Simulation summary

ωB97X-D3(BJ) gives the protolytic elimination of HCl from W(NH2)2Cl4 + NH3 to form W(NH2)3Cl3 in the gas phase a singlet TS entropy with respect to the isolated reactants (step 2 of 2, 298 K, 1 bar) of -141.0 J/(mol K) and a zero-point part of the activation enthalpy with respect to the separated reactants in step 2 of the 2-step singlet mechanism of -4.6 kJ/mol.
ωB97X-D3(BJ) predicts that the insertion NbF5(g) + GeH2(g) → Nb(GeH2F)F4(g) has a singlet TS entropy with respect to the isolated reactants (step 2 of 2, 298 K, 1 bar) of -154.9 J/(mol K) and a zero-point part of the activation enthalpy with respect to the separated reactants in step 2 of the 2-step singlet mechanism of 12.9 kJ/mol.
ωB97X-D3(BJ) predicts that the gas-phase protolysis Pt(CH2CHCH2)2 + HI → Pt(CH2CHCH2)I + CH3CHCH2 has a singlet TS entropy with respect to the isolated reactants (step 2 of 2, 298 K, 1 bar) of -124.7 J/(mol K) and a zero-point part of the activation enthalpy with respect to the separated reactants in step 2 of the 2-step singlet mechanism of 5.9 kJ/mol.
ωB97X-D3(BJ) gives the metathesis reaction Nb(CH3)3F2 + Al(CH3)3 → Nb(CH3)4F + Al(CH3)2F in the gas phase a singlet TS entropy with respect to the isolated reactants (step 2 of 2, 298 K, 1 bar) of -190.8 J/(mol K) and a zero-point part of the activation enthalpy with respect to the separated reactants in step 2 of the 2-step singlet mechanism of 10.7 kJ/mol.